bare Cu(111) surface, reaction HfCl4 → HfCl3* + Cl* at a full inhibitor layer of 3-hexyne (bound by hexyne → C6H9* + ½ H2; 2.7 per nm²), 10 Pa gas pressure, 1.48 nm² cell; transition-state theory on r2SCAN+rVV10 (remark: not checked against measurements; the inhibitors move aside, over an unknown barrier; the product can fall back, so it assumes a further step that takes 1 s; with estimated vibrations); log10 of the net rate per site in s⁻¹ at 150 °C, ignoring competing reactions: -5.0; log10 of the net rate per site in s⁻¹ at 250 °C, ignoring competing reactions: -6.4; log10 of the net rate per site in s⁻¹ at 350 °C, ignoring competing reactions: -7.3